Relaxed structures from a DFT study of B at the coincidence interface of Ru(0001) with β-Si3N4(0001)

They can include metastable forms and reference structures, such as a clean host or a free molecule. Learned potentials proposed many of the starting structures, and made any amorphous part.

A periodic cell (BN96Ru150Si72), relaxed in r2SCAN with the first 67 atoms held:
319
Lattice="13.5215 0 0 -6.7608 11.71 0 0 0 24.551" pbc="T T T"
Ru 2.24 0.791 0.638
Ru 4.955 5.45 0.638
Ru -3.128 5.488 0.618
Ru -0.438 5.472 0.638
Ru 6.314 7.772 0.618
Ru -3.189 10.163 0.618
Ru 4.944 0.763 0.735
Ru -0.457 0.888 0.662
Ru -1.814 3.144 0.735
Ru 6.22 3.066 0.662
Ru 9.002 3.11 0.68
Ru 7.588 5.405 0.707
Ru -1.715 7.775 0.707
Ru 0.995 7.759 0.662
Ru 3.627 7.806 0.735
Ru -0.434 10.147 0.68
Ru -5.877 10.243 0.707
Ru 4.95 10.166 0.68
Ru 7.614 0.785 0.839
Ru 10.392 0.82 0.839
Ru 3.578 3.05 0.823
Ru 0.849 3.183 0.823
Ru 2.329 5.48 0.823
Ru -4.508 7.808 0.788
Ru 2.273 10.108 0.839
N 11.282 1.07 21.818
N 2.063 1.39 21.819
N 6.953 1.432 21.818
N 4.525 4.998 21.819
N 0.169 5.326 21.819
N 8.827 5.316 21.804
N -2.257 8.893 21.804
N 2.044 9.211 21.818
N 6.948 9.215 21.804
Si 9.543 3.704 21.879
Si -1.563 5.524 21.944
Si 5.563 6.399 21.944
Si 5.194 9.401 21.879
Si -1.219 10.318 21.879
Si -4.003 11.5 21.944
N 4.497 0.027 22.009
Si 5.221 1.648 21.953
Si -1.186 2.462 21.953
N -2.228 3.9 22.009
Si 2.723 7.603 21.953
N 4.488 7.787 22.009
N 9.013 0.001 23.216
Si 10.805 0.17 23.215
Si 7.971 1.469 23.215
N 8.974 2.833 23.203
N 2.252 3.904 23.213
Si 8.375 6.158 23.232
N -4.508 7.808 23.184
Si -2.761 8.08 23.232
Si 7.904 9.185 23.232
Si 1.502 10.075 23.215
N -0.181 10.261 23.203
N 4.724 10.329 23.203
Si 1.597 2.174 23.281
Si 4.079 4.202 23.281
Si 1.082 5.337 23.281
N -0.166 2.264 23.372
N 4.882 2.631 23.372
N -2.109 6.414 23.38
N 6.606 6.427 23.38
N 2.041 6.818 23.372
N -4.501 10.583 23.38
Ru 10.337 3.918 2.736
Ru 4.981 8.601 2.735
Ru -1.81 10.898 2.735
Ru 0.91 1.538 2.778
Ru 3.589 1.503 2.804
Ru 6.285 1.567 2.782
Ru 11.732 1.576 2.788
Ru -0.498 3.941 2.802
Ru 2.249 3.901 2.822
Ru 4.965 3.927 2.774
Ru 7.645 3.888 2.758
Ru -1.83 6.233 2.843
Ru 0.869 6.245 2.775
Ru 9.005 6.203 2.754
Ru 3.655 6.265 2.807
Ru 6.307 6.271 2.84
Ru -3.122 8.608 2.756
Ru -0.436 8.585 2.764
Ru 2.253 8.567 2.783
Ru 7.621 8.611 2.756
Ru -4.493 10.915 2.844
Ru 6.297 10.945 2.762
Ru 8.989 1.578 2.859
Ru 0.889 10.898 2.86
Ru 3.629 10.936 2.861
Ru 2.23 0.773 4.917
Ru 4.953 0.759 4.925
Ru 7.635 0.769 4.925
Ru 10.358 0.785 4.926
Ru 13.059 0.774 4.922
Ru 0.877 3.11 4.915
Ru 3.607 3.111 4.923
Ru 6.306 3.112 4.916
Ru 9.004 3.139 4.913
Ru 11.695 3.119 4.931
Ru -0.465 5.464 4.92
Ru 2.24 5.476 4.909
Ru 4.956 5.465 4.908
Ru 7.656 5.456 4.9
Ru 10.342 5.451 4.907
Ru -1.813 7.815 4.902
Ru 0.889 7.809 4.925
Ru 3.6 7.816 4.929
Ru 6.293 7.817 4.923
Ru 9.002 7.806 4.906
Ru -3.156 10.142 4.926
Ru -0.484 10.135 4.921
Ru 2.249 10.132 4.931
Ru 4.965 10.13 4.922
Ru 7.64 10.145 4.909
Ru 2.239 3.903 7.049
Ru 4.966 3.914 7.037
Ru 9.001 6.262 7.04
Ru -3.188 8.582 7.05
Ru 9.002 1.548 7.07
Ru 11.718 1.526 7.067
Ru 0.887 1.557 7.095
Ru 3.589 1.552 7.051
Ru 6.298 1.573 7.072
Ru -0.449 3.885 7.074
Ru 7.659 3.895 7.052
Ru 10.356 3.885 7.058
Ru 0.882 6.242 7.054
Ru 3.583 6.242 7.076
Ru 6.299 6.24 7.079
Ru -1.826 6.252 7.074
Ru -0.469 8.59 7.073
Ru 2.22 8.569 7.085
Ru 4.924 8.584 7.073
Ru 7.66 8.575 7.052
Ru -4.537 10.93 7.091
Ru -1.812 10.936 7.074
Ru 0.877 10.919 7.091
Ru 3.587 10.909 7.088
Ru 6.285 10.917 7.074
Ru 3.663 3.119 9.141
Ru -0.465 5.455 9.142
Ru 7.701 5.452 9.147
Ru 10.316 5.462 9.131
Ru 10.338 0.743 9.204
Ru 2.232 0.824 9.186
Ru 7.633 0.773 9.203
Ru 4.928 0.854 9.192
Ru 11.707 3.049 9.153
Ru 0.933 3.102 9.248
Ru 6.316 3.145 9.22
Ru 8.991 3.099 9.181
Ru 4.92 5.449 9.154
Ru 2.206 5.483 9.199
Ru 0.829 7.791 9.245
Ru 3.509 7.751 9.219
Ru 6.296 7.813 9.153
Ru 8.988 7.801 9.24
Ru -1.857 7.858 9.157
Ru -3.178 10.137 9.163
Ru -0.478 10.145 9.22
Ru 2.21 10.121 9.219
Ru 4.923 10.135 9.223
Ru 7.596 10.099 9.162
Ru 13.062 0.738 9.261
B 2.787 4.051 10.745
Ru -1.884 6.259 11.105
Ru 6.344 6.258 11.111
Ru -4.552 10.906 11.125
Ru 8.992 1.49 11.243
Ru -0.526 3.837 11.157
Ru 10.441 3.878 11.197
Ru 4.85 8.415 11.238
Ru -1.933 11.098 11.225
Ru 11.655 1.4 11.285
Ru 6.406 1.642 11.276
Ru 5.03 3.974 11.342
Ru 7.636 3.992 11.287
Ru 0.744 6.178 11.319
Ru 9.008 6.17 11.308
Ru -0.578 8.541 11.34
Ru 2.098 8.636 11.296
Ru 7.578 8.596 11.31
Ru -3.147 8.652 11.312
Ru 3.498 10.908 11.268
Ru 6.362 10.868 11.345
Ru 0.893 10.952 11.271
Ru 0.875 1.504 11.417
Ru 3.401 1.839 11.48
Ru 3.472 6.051 11.484
Ru 1.636 3.92 12.334
N 4.541 5.052 13.243
N -2.118 8.776 13.208
N 7.032 9.367 13.232
N 11.331 1.208 13.334
N 2.114 1.382 13.269
N 6.824 1.412 13.312
Si 5.099 1.565 13.303
Si -1.151 2.563 13.312
Si 9.446 3.753 13.313
N -2.276 3.973 13.31
N 8.727 5.303 13.252
N 0.282 5.406 13.323
Si -1.479 5.591 13.271
Si 5.666 6.402 13.293
Si 2.914 7.555 13.35
N 2.173 9.104 13.332
Si 5.324 9.549 13.305
Si -1.113 10.178 13.288
Si -4.011 11.444 13.287
N 4.669 7.899 13.375
N -2.224 11.567 13.361
N 9.029 0.008 14.545
N 2.268 3.924 14.516
Si 10.78 0.259 14.633
Si 7.937 1.407 14.609
Si 4.048 4.126 14.628
N -4.467 7.817 14.583
Si -2.711 7.973 14.625
Si 8.027 9.249 14.643
Si 1.62 10.069 14.629
Si 1.58 2.271 14.672
N -0.153 2.512 14.743
N 4.684 2.497 14.726
N 8.978 2.842 14.696
Si 1.254 5.404 14.73
Si 8.32 6.219 14.651
N -1.986 6.393 14.73
N -0.133 10.227 14.704
N 4.768 10.374 14.711
N 6.594 6.396 14.756
N 2.349 6.736 14.785
N -4.481 10.652 14.753
N 4.544 0.007 16.114
N 11.281 1.065 16.12
N 2.047 1.43 16.131
N 6.997 1.443 16.104
Si 5.246 1.628 16.139
Si 9.52 3.72 16.118
N -2.234 3.905 16.108
N 4.542 4.947 16.107
N 8.811 5.339 16.103
Si -1.515 5.52 16.148
N 4.545 7.835 16.137
N -2.217 8.846 16.086
N 2.07 9.249 16.128
N 7.014 9.26 16.092
Si 5.26 9.455 16.121
Si -1.177 10.277 16.111
Si -1.196 2.479 16.151
N 0.253 5.369 16.151
Si 5.571 6.396 16.152
Si 2.796 7.651 16.185
Si -3.972 11.527 16.154
N 9.029 0.012 17.534
Si 10.785 0.202 17.543
Si 7.984 1.436 17.535
N 2.273 3.913 17.516
Si 4.035 4.096 17.544
Si 8.318 6.198 17.537
N -4.489 7.814 17.521
Si -2.733 8.002 17.524
Si 7.993 9.242 17.533
Si 1.558 10.105 17.547
Si 1.551 2.295 17.56
N -0.207 2.468 17.589
N 4.758 2.487 17.579
N 9.013 2.875 17.552
Si 1.238 5.348 17.58
N -2.004 6.388 17.579
N 6.555 6.366 17.589
N 2.269 6.781 17.605
N -0.204 10.269 17.555
N 4.766 10.306 17.557
N -4.497 10.681 17.585
N 4.516 0.008 19.03
N 11.295 1.043 18.986
N 2.027 1.427 18.995
N 6.992 1.458 18.976
Si 5.232 1.624 19.026
Si -1.2 2.481 19.032
Si 9.523 3.72 18.992
N -2.241 3.91 19.029
N 4.534 4.944 18.987
N 8.79 5.33 18.974
N 0.233 5.357 19
Si -1.53 5.526 19.026
Si 5.561 6.385 19.028
Si 2.764 7.628 19.047
N 4.521 7.812 19.04
N -2.228 8.847 18.966
N 2.026 9.234 18.989
N 6.996 9.26 18.967
Si 5.235 9.43 18.991
Si -1.202 10.29 18.988
Si -3.999 11.527 19.03
N 9.018 0.005 20.441
Si 10.78 0.184 20.409
Si 7.98 1.44 20.409
Si 1.543 2.29 20.426
N 9.023 2.869 20.418
N 2.259 3.908 20.44
Si 4.018 4.096 20.419
Si 1.216 5.335 20.432
Si 8.303 6.198 20.401
N -4.503 7.811 20.417
Si -2.748 7.997 20.395
Si 7.98 9.236 20.4
Si 1.532 10.1 20.413
N -0.227 10.285 20.421
N 4.739 10.279 20.419
N -0.212 2.467 20.475
N 4.742 2.488 20.468
N -2.026 6.385 20.466
N 6.547 6.376 20.471
N 2.247 6.765 20.477
N -4.507 10.668 20.468

A periodic cell (BN96Ru149Si72), relaxed in r2SCAN with the first 67 atoms held:
318
Lattice="13.5215 0 0 -6.7608 11.71 0 0 0 24.551" pbc="T T T"
Ru 2.24 0.791 0.638
Ru 4.955 5.45 0.638
Ru -3.128 5.488 0.618
Ru -0.438 5.472 0.638
Ru 6.314 7.772 0.618
Ru -3.189 10.163 0.618
Ru 4.944 0.763 0.735
Ru -0.457 0.888 0.662
Ru -1.814 3.144 0.735
Ru 6.22 3.066 0.662
Ru 9.002 3.11 0.68
Ru 7.588 5.405 0.707
Ru -1.715 7.775 0.707
Ru 0.995 7.759 0.662
Ru 3.627 7.806 0.735
Ru -0.434 10.147 0.68
Ru -5.877 10.243 0.707
Ru 4.95 10.166 0.68
Ru 7.614 0.785 0.839
Ru 10.392 0.82 0.839
Ru 3.578 3.05 0.823
Ru 0.849 3.183 0.823
Ru 2.329 5.48 0.823
Ru -4.508 7.808 0.788
Ru 2.273 10.108 0.839
N 11.282 1.07 21.818
N 2.063 1.39 21.819
N 6.953 1.432 21.818
N 4.525 4.998 21.819
N 0.169 5.326 21.819
N 8.827 5.316 21.804
N -2.257 8.893 21.804
N 2.044 9.211 21.818
N 6.948 9.215 21.804
Si 9.543 3.704 21.879
Si -1.563 5.524 21.944
Si 5.563 6.399 21.944
Si 5.194 9.401 21.879
Si -1.219 10.318 21.879
Si -4.003 11.5 21.944
N 4.497 0.027 22.009
Si 5.221 1.648 21.953
Si -1.186 2.462 21.953
N -2.228 3.9 22.009
Si 2.723 7.603 21.953
N 4.488 7.787 22.009
N 9.013 0.001 23.216
Si 10.805 0.17 23.215
Si 7.971 1.469 23.215
N 8.974 2.833 23.203
N 2.252 3.904 23.213
Si 8.375 6.158 23.232
N -4.508 7.808 23.184
Si -2.761 8.08 23.232
Si 7.904 9.185 23.232
Si 1.502 10.075 23.215
N -0.181 10.261 23.203
N 4.724 10.329 23.203
Si 1.597 2.174 23.281
Si 4.079 4.202 23.281
Si 1.082 5.337 23.281
N -0.166 2.264 23.372
N 4.882 2.631 23.372
N -2.109 6.414 23.38
N 6.606 6.427 23.38
N 2.041 6.818 23.372
N -4.501 10.583 23.38
Ru 10.339 3.921 2.736
Ru 4.984 8.606 2.737
Ru -1.805 10.902 2.737
Ru 0.915 1.545 2.777
Ru 3.593 1.511 2.809
Ru 6.29 1.571 2.789
Ru 11.733 1.578 2.798
Ru -0.493 3.942 2.803
Ru 2.251 3.904 2.823
Ru 4.967 3.927 2.78
Ru 7.651 3.89 2.764
Ru -1.827 6.237 2.842
Ru 0.878 6.246 2.78
Ru 9.01 6.203 2.758
Ru 3.656 6.266 2.809
Ru 6.312 6.272 2.843
Ru -3.117 8.61 2.756
Ru -0.432 8.589 2.762
Ru 2.257 8.568 2.785
Ru 7.623 8.615 2.758
Ru -4.49 10.92 2.843
Ru 6.299 10.947 2.765
Ru 8.993 1.586 2.861
Ru 0.893 10.904 2.864
Ru 3.635 10.94 2.862
Ru 2.246 0.781 4.914
Ru 4.958 0.775 4.934
Ru 7.643 0.784 4.938
Ru 10.366 0.798 4.935
Ru 13.062 0.788 4.926
Ru 0.882 3.116 4.941
Ru 3.612 3.117 4.931
Ru 6.307 3.12 4.931
Ru 9.014 3.143 4.936
Ru 11.704 3.124 4.935
Ru -0.455 5.473 4.91
Ru 2.25 5.48 4.925
Ru 4.96 5.466 4.912
Ru 7.663 5.458 4.908
Ru 10.351 5.459 4.919
Ru -4.51 7.811 4.901
Ru -1.804 7.819 4.9
Ru 0.898 7.809 4.923
Ru 3.605 7.819 4.934
Ru 6.3 7.822 4.924
Ru -0.476 10.143 4.924
Ru 2.259 10.137 4.932
Ru 4.969 10.142 4.945
Ru -3.148 10.15 4.922
Ru 7.647 10.152 4.906
Ru 9.015 6.267 7.044
Ru -3.175 8.592 7.043
Ru 7.667 8.579 7.043
Ru 0.888 1.566 7.102
Ru 3.602 1.585 7.098
Ru 6.311 1.585 7.096
Ru 9.021 1.565 7.099
Ru 11.728 1.554 7.106
Ru -0.444 3.9 7.088
Ru 2.251 3.907 7.054
Ru 4.951 3.902 7.09
Ru 7.672 3.899 7.075
Ru 10.37 3.894 7.074
Ru 0.905 6.248 7.085
Ru 3.584 6.242 7.093
Ru 6.313 6.245 7.082
Ru -1.809 6.264 7.08
Ru -0.458 8.602 7.064
Ru 2.232 8.579 7.082
Ru 4.94 8.588 7.076
Ru -4.518 10.938 7.082
Ru -1.801 10.95 7.072
Ru 0.886 10.942 7.083
Ru 3.599 10.931 7.086
Ru 6.301 10.939 7.079
Ru 10.345 5.492 9.14
Ru -1.836 7.878 9.148
Ru 7.625 10.102 9.135
Ru 2.239 0.804 9.168
Ru 7.662 0.792 9.213
Ru 10.403 0.79 9.23
Ru 4.958 0.86 9.216
Ru -1.745 3.074 9.201
Ru 9.026 3.105 9.224
Ru 4.935 5.45 9.163
Ru -0.439 5.476 9.158
Ru 7.725 5.457 9.152
Ru 0.854 7.804 9.241
Ru 3.531 7.777 9.207
Ru 6.323 7.817 9.153
Ru 9.004 7.815 9.23
Ru -3.168 10.143 9.154
Ru 2.211 10.145 9.17
Ru -0.452 10.161 9.209
Ru 4.945 10.152 9.212
Ru 13.024 0.792 9.273
Ru 0.889 3.092 9.263
Ru 3.633 3.14 9.264
Ru 6.326 3.162 9.251
Ru 2.22 5.487 9.26
Ru -1.846 6.293 11.114
Ru 6.359 6.256 11.11
Ru -4.543 10.894 11.113
Ru 10.52 3.916 11.192
Ru 4.894 8.462 11.214
Ru -1.883 11.042 11.218
Ru 9.055 1.521 11.283
Ru 6.463 1.641 11.291
Ru -0.353 3.914 11.332
Ru 2.252 3.902 11.255
Ru 7.703 3.995 11.334
Ru 9.046 6.188 11.3
Ru -3.132 8.65 11.31
Ru -0.557 8.572 11.331
Ru 2.117 8.649 11.278
Ru 7.6 8.593 11.327
Ru 3.569 10.838 11.255
Ru 0.929 10.976 11.257
Ru 0.936 1.532 11.374
Ru 3.508 1.654 11.401
Ru 4.971 3.987 11.355
Ru 0.813 6.212 11.359
Ru 3.544 6.153 11.387
Ru 6.303 10.846 11.35
B 11.646 0.412 12.187
N 2.108 1.378 13.228
Si -1.112 2.609 13.237
N 4.511 5.03 13.221
N 0.156 5.295 13.226
N 8.689 5.254 13.218
N -2.142 8.757 13.219
N 7.004 9.348 13.242
N 11.397 1.163 13.341
N 6.824 1.37 13.326
Si 5.111 1.537 13.316
Si 9.398 3.683 13.288
N 11.166 3.92 13.332
Si -1.581 5.559 13.276
Si 5.634 6.385 13.28
Si 2.868 7.551 13.323
N 2.168 9.119 13.319
Si 5.296 9.536 13.317
Si -1.143 10.156 13.304
Si -4.043 11.435 13.285
N 4.636 7.885 13.359
N -2.247 11.55 13.358
N 2.26 3.9 14.52
N 9.027 -0.001 14.553
Si 7.921 1.387 14.628
Si 1.58 2.289 14.622
Si 3.997 4.109 14.614
Si 1.209 5.299 14.617
Si 8.29 6.185 14.628
N 9.022 7.79 14.572
Si -2.745 7.956 14.63
Si 8.002 9.228 14.646
Si 1.605 10.057 14.624
Si 10.762 0.238 14.694
N -0.167 2.509 14.71
N 4.675 2.484 14.715
N 8.962 2.808 14.704
N -2.048 6.369 14.735
N 6.566 6.372 14.739
N 2.273 6.7 14.722
N -0.148 10.22 14.705
N 4.752 10.362 14.727
N -4.507 10.634 14.749
N 11.276 1.064 16.132
N 2.03 1.425 16.1
N 6.979 1.422 16.114
Si 5.226 1.618 16.137
Si -1.19 2.482 16.132
Si 9.509 3.703 16.113
N 11.272 3.89 16.106
N 4.518 4.933 16.093
N 0.234 5.336 16.096
N 8.786 5.316 16.087
Si -1.528 5.504 16.14
Si 5.546 6.373 16.14
Si 2.751 7.61 16.141
N 4.508 7.808 16.112
N -2.236 8.833 16.083
N 2.05 9.228 16.114
N 6.991 9.236 16.098
Si 5.234 9.426 16.129
Si -1.196 10.266 16.113
Si -3.997 11.523 16.145
N -2.237 11.705 16.109
Si 7.972 1.424 17.539
Si 1.545 2.285 17.539
N 2.259 3.901 17.52
Si 4.016 4.089 17.535
Si 1.216 5.328 17.538
Si 8.302 6.185 17.524
N -4.501 7.8 17.516
Si -2.744 7.988 17.524
Si 7.981 9.23 17.533
Si 1.547 10.088 17.538
N 2.26 11.708 17.529
Si 10.777 0.192 17.555
N -0.213 2.459 17.577
N 4.745 2.479 17.576
N 9.004 2.862 17.552
N -2.01 6.377 17.573
N 6.539 6.356 17.575
N 2.244 6.766 17.58
N -0.215 10.257 17.551
N 4.751 10.292 17.56
N -4.513 10.673 17.58
N 4.508 0 19.027
N 11.292 1.036 18.988
N 2.02 1.421 18.984
N 6.984 1.45 18.98
Si 5.223 1.618 19.024
Si -1.202 2.477 19.024
Si 9.516 3.713 18.988
N -2.247 3.903 19.026
N 4.524 4.937 18.98
N 0.226 5.347 18.981
N 8.779 5.323 18.966
Si -1.534 5.519 19.02
Si 5.552 6.375 19.02
Si 2.751 7.613 19.026
N 4.51 7.802 19.028
N -2.236 8.839 18.963
N 2.017 9.223 18.981
N 6.988 9.25 18.97
Si 5.225 9.418 18.994
Si -1.21 10.283 18.987
Si -4.008 11.521 19.023
N 9.015 0 20.438
Si 10.778 0.18 20.412
Si 7.977 1.437 20.409
Si 1.54 2.286 20.418
N 9.02 2.866 20.419
N 2.255 3.904 20.44
Si 4.013 4.094 20.417
Si 1.21 5.331 20.419
Si 8.298 6.194 20.395
N -4.506 7.806 20.416
Si -2.751 7.992 20.396
Si 7.978 9.233 20.4
Si 1.529 10.092 20.408
N -0.23 10.28 20.419
N 4.734 10.273 20.42
N -0.215 2.463 20.47
N 4.738 2.485 20.468
N -2.028 6.381 20.464
N 6.542 6.372 20.466
N 2.241 6.763 20.47
N -4.51 10.665 20.467

A periodic cell (BN96Ru149Si72), relaxed in r2SCAN with the first 67 atoms held:
318
Lattice="13.5215 0 0 -6.7608 11.71 0 0 0 24.551" pbc="T T T"
Ru 2.24 0.791 0.638
Ru 4.955 5.45 0.638
Ru -3.128 5.488 0.618
Ru -0.438 5.472 0.638
Ru 6.314 7.772 0.618
Ru -3.189 10.163 0.618
Ru 4.944 0.763 0.735
Ru -0.457 0.888 0.662
Ru -1.814 3.144 0.735
Ru 6.22 3.066 0.662
Ru 9.002 3.11 0.68
Ru 7.588 5.405 0.707
Ru -1.715 7.775 0.707
Ru 0.995 7.759 0.662
Ru 3.627 7.806 0.735
Ru -0.434 10.147 0.68
Ru -5.877 10.243 0.707
Ru 4.95 10.166 0.68
Ru 7.614 0.785 0.839
Ru 10.392 0.82 0.839
Ru 3.578 3.05 0.823
Ru 0.849 3.183 0.823
Ru 2.329 5.48 0.823
Ru -4.508 7.808 0.788
Ru 2.273 10.108 0.839
N 11.282 1.07 21.818
N 2.063 1.39 21.819
N 6.953 1.432 21.818
N 4.525 4.998 21.819
N 0.169 5.326 21.819
N 8.827 5.316 21.804
N -2.257 8.893 21.804
N 2.044 9.211 21.818
N 6.948 9.215 21.804
Si 9.543 3.704 21.879
Si -1.563 5.524 21.944
Si 5.563 6.399 21.944
Si 5.194 9.401 21.879
Si -1.219 10.318 21.879
Si -4.003 11.5 21.944
N 4.497 0.027 22.009
Si 5.221 1.648 21.953
Si -1.186 2.462 21.953
N -2.228 3.9 22.009
Si 2.723 7.603 21.953
N 4.488 7.787 22.009
N 9.013 0.001 23.216
Si 10.805 0.17 23.215
Si 7.971 1.469 23.215
N 8.974 2.833 23.203
N 2.252 3.904 23.213
Si 8.375 6.158 23.232
N -4.508 7.808 23.184
Si -2.761 8.08 23.232
Si 7.904 9.185 23.232
Si 1.502 10.075 23.215
N -0.181 10.261 23.203
N 4.724 10.329 23.203
Si 1.597 2.174 23.281
Si 4.079 4.202 23.281
Si 1.082 5.337 23.281
N -0.166 2.264 23.372
N 4.882 2.631 23.372
N -2.109 6.414 23.38
N 6.606 6.427 23.38
N 2.041 6.818 23.372
N -4.501 10.583 23.38
Ru 10.34 3.921 2.739
Ru 4.985 8.603 2.738
Ru -1.804 10.901 2.738
Ru 0.915 1.54 2.776
Ru 3.595 1.507 2.807
Ru 6.29 1.57 2.788
Ru 11.735 1.579 2.789
Ru -0.495 3.942 2.807
Ru 2.253 3.905 2.826
Ru 4.97 3.928 2.777
Ru 7.65 3.891 2.765
Ru -1.827 6.235 2.846
Ru 0.876 6.247 2.777
Ru 9.012 6.204 2.759
Ru 3.659 6.266 2.808
Ru 6.313 6.271 2.844
Ru -3.117 8.608 2.759
Ru -0.431 8.588 2.765
Ru 2.258 8.568 2.787
Ru 7.626 8.613 2.758
Ru -4.487 10.917 2.846
Ru 6.3 10.948 2.765
Ru 8.994 1.582 2.866
Ru 0.895 10.903 2.865
Ru 3.633 10.941 2.865
Ru 2.246 0.778 4.916
Ru 4.962 0.77 4.934
Ru 7.647 0.779 4.938
Ru 10.368 0.794 4.938
Ru 13.064 0.781 4.928
Ru 0.885 3.116 4.923
Ru 3.617 3.117 4.924
Ru 6.312 3.12 4.928
Ru 9.015 3.144 4.925
Ru 11.705 3.122 4.936
Ru -0.455 5.471 4.916
Ru 2.252 5.48 4.924
Ru 4.962 5.464 4.917
Ru 7.665 5.457 4.909
Ru 10.355 5.453 4.925
Ru -1.802 7.817 4.907
Ru 0.9 7.812 4.927
Ru 3.608 7.82 4.934
Ru 6.301 7.82 4.924
Ru 9.012 7.807 4.909
Ru -3.144 10.147 4.924
Ru -0.473 10.142 4.925
Ru 2.26 10.139 4.938
Ru 4.972 10.135 4.925
Ru 7.649 10.149 4.909
Ru -3.173 8.587 7.05
Ru 0.904 1.556 7.073
Ru 3.608 1.573 7.083
Ru 6.313 1.587 7.1
Ru 9.021 1.567 7.099
Ru 11.739 1.55 7.1
Ru -0.443 3.898 7.087
Ru 2.253 3.906 7.056
Ru 4.963 3.912 7.07
Ru 7.674 3.899 7.072
Ru 10.377 3.887 7.075
Ru 3.597 6.246 7.083
Ru 6.316 6.243 7.086
Ru -1.801 6.255 7.084
Ru 0.891 6.25 7.069
Ru 9.02 6.265 7.051
Ru -0.452 8.602 7.071
Ru 2.232 8.581 7.098
Ru 4.939 8.59 7.075
Ru 7.674 8.576 7.051
Ru -4.514 10.93 7.085
Ru -1.794 10.949 7.075
Ru 0.895 10.935 7.096
Ru 3.605 10.926 7.099
Ru 6.299 10.926 7.07
Ru -0.426 0.749 9.249
Ru 2.25 0.802 9.172
Ru 7.662 0.797 9.225
Ru 10.376 0.772 9.226
Ru 4.96 0.868 9.214
Ru -1.733 3.077 9.217
Ru 0.92 3.097 9.225
Ru 9.026 3.121 9.225
Ru 3.624 3.152 9.216
Ru 6.323 3.164 9.247
Ru -0.437 5.457 9.173
Ru 2.216 5.473 9.212
Ru 4.939 5.456 9.171
Ru 7.725 5.454 9.159
Ru 10.354 5.465 9.153
Ru 0.859 7.804 9.246
Ru 3.528 7.77 9.215
Ru 6.314 7.816 9.153
Ru 9.012 7.808 9.241
Ru -1.827 7.869 9.157
Ru -3.151 10.14 9.153
Ru 2.236 10.144 9.224
Ru 4.949 10.141 9.224
Ru 7.617 10.099 9.158
Ru -0.458 10.162 9.223
B 2.278 3.929 10.755
Ru -1.851 6.289 11.121
Ru 6.368 6.266 11.12
Ru -4.522 10.872 11.12
Ru 10.566 3.916 11.238
Ru 4.866 8.411 11.239
Ru -1.913 11.097 11.239
Ru 11.724 1.411 11.295
Ru 9.039 1.508 11.278
Ru 6.434 1.646 11.294
Ru 4.953 3.981 11.349
Ru 7.643 4.011 11.341
Ru 0.829 6.211 11.348
Ru 9.043 6.176 11.305
Ru -0.536 8.524 11.335
Ru 7.583 8.598 11.307
Ru -3.109 8.65 11.307
Ru 2.12 8.656 11.294
Ru 3.543 10.935 11.276
Ru 6.412 10.891 11.337
Ru 0.931 10.979 11.275
Ru 0.969 1.522 11.351
Ru 3.519 1.735 11.376
Ru -0.257 3.896 11.379
Ru 3.489 6.081 11.378
N 2.108 1.41 13.223
N 4.484 5.028 13.223
N 0.162 5.276 13.223
N 8.662 5.286 13.221
N -2.155 8.766 13.223
N 7.003 9.37 13.222
N 11.315 1.215 13.319
N 6.812 1.387 13.318
Si 5.095 1.559 13.323
Si -1.2 2.615 13.322
Si 9.379 3.726 13.299
Si -1.566 5.582 13.287
Si 5.612 6.371 13.286
Si 2.861 7.539 13.323
N 2.155 9.112 13.319
Si 5.293 9.53 13.299
Si -1.159 10.165 13.3
Si -4.053 11.47 13.287
N 11.144 3.975 13.359
N 4.627 7.876 13.36
N -2.256 11.571 13.36
N 9.013 0.001 14.543
Si 10.766 0.256 14.623
Si 7.915 1.392 14.623
Si 1.572 2.305 14.625
N 2.252 3.905 14.583
Si 3.977 4.115 14.625
Si 1.207 5.293 14.625
Si 8.274 6.206 14.636
N 9.011 7.807 14.575
Si -2.755 7.969 14.637
Si 7.994 9.247 14.637
Si 1.596 10.065 14.623
N -0.176 2.517 14.725
N 4.668 2.495 14.724
N 8.934 2.832 14.699
N -2.041 6.391 14.743
N 6.55 6.378 14.742
N 2.263 6.702 14.725
N -0.16 10.227 14.698
N 4.743 10.364 14.699
N -4.517 10.654 14.743
N 4.516 0.002 16.11
N 11.267 1.057 16.111
N 2.02 1.429 16.101
N 6.971 1.425 16.111
Si 5.219 1.625 16.14
Si -1.206 2.474 16.14
Si 9.497 3.712 16.112
N 11.262 3.895 16.11
N 4.511 4.941 16.101
N 0.224 5.343 16.102
N 8.78 5.33 16.087
Si -1.534 5.51 16.145
Si 5.534 6.381 16.145
Si 2.742 7.614 16.14
N 4.499 7.816 16.11
N -2.247 8.845 16.088
N 2.039 9.231 16.111
N 6.983 9.248 16.088
Si 5.223 9.436 16.113
Si -1.204 10.275 16.112
Si -4.006 11.533 16.145
N 9.013 0.001 17.527
Si 10.77 0.195 17.536
Si 7.966 1.426 17.536
Si 1.538 2.289 17.54
N 2.252 3.904 17.538
Si 4.008 4.094 17.54
Si 1.21 5.33 17.54
Si 8.295 6.192 17.526
N -4.509 7.808 17.517
Si -2.751 7.994 17.527
Si 7.972 9.237 17.526
Si 1.541 10.092 17.536
N -0.222 2.46 17.581
N 4.74 2.485 17.581
N 8.995 2.868 17.55
N -2.019 6.382 17.578
N 6.533 6.364 17.578
N 2.238 6.769 17.581
N -0.221 10.262 17.55
N 4.744 10.293 17.55
N -4.519 10.677 17.578
N 4.504 0.003 19.029
N 11.285 1.036 18.98
N 2.015 1.422 18.985
N 6.98 1.452 18.98
Si 5.219 1.621 19.025
Si -1.209 2.477 19.025
Si 9.511 3.715 18.987
N -2.253 3.905 19.029
N 4.521 4.941 18.985
N 8.774 5.326 18.966
N 0.221 5.351 18.985
Si -1.539 5.521 19.023
Si 5.548 6.38 19.022
Si 2.746 7.616 19.025
N 4.505 7.805 19.029
N -2.24 8.842 18.966
N 2.012 9.226 18.98
N 6.983 9.255 18.966
Si 5.219 9.422 18.987
Si -1.214 10.286 18.987
Si -4.013 11.523 19.022
N 9.013 0.001 20.439
Si 10.776 0.181 20.407
Si 7.975 1.438 20.407
Si 1.538 2.287 20.418
N 9.017 2.868 20.419
N 2.252 3.905 20.446
Si 4.01 4.095 20.418
Si 1.208 5.332 20.418
Si 8.296 6.195 20.396
N -4.508 7.808 20.417
Si -2.753 7.993 20.396
Si 7.975 9.235 20.396
Si 1.527 10.094 20.407
N -0.232 10.281 20.419
N 4.732 10.274 20.419
N -0.218 2.463 20.47
N 4.736 2.486 20.471
N -2.031 6.382 20.467
N 6.54 6.375 20.467
N 2.239 6.764 20.471
N -4.513 10.666 20.467
